Q: What does DFT-r2SCAN give for the Si-for-C substitution in the near-interface region of SiO2 on polar-oriented 4H-SiC (6.4 Å into the 4H-SiC from interface 1, the Si face, (0001), of 4H-SiC against SiO2, at a site bonded to 4 Si) (remark: one site in one model; one charge is only metastable; the same calculation in HSE06 missed its lab check)?
A: The +2/+1 CTL referenced to the 4H-SiC VBM is -0.31 eV.